DFT-HSE06 run on rhombohedral Pt3MnSb8 (0001) surface (R-3), 3.7-Å-thick slab (remark: not the ground state) finished: spin polarization near the Fermi level = -10.73 %, largest local magnetic moment (spin contribution) = 3.966 Bohr magnetons